cubic TaC (tantalum monocarbide) in Fm-3m, unsupported 2.97-nm-thick nanosheet with (111) faces, made, thickness 23 atomic layers, two Ta-terminated surfaces, T = 300 K, I ∥ [10-1], resolved by atomic-sphere weights by DFT (r2SCAN) → fraction of the ballistic conductance carried by surface states (more than 75% of their weight within 5 Å of the surface) 6 %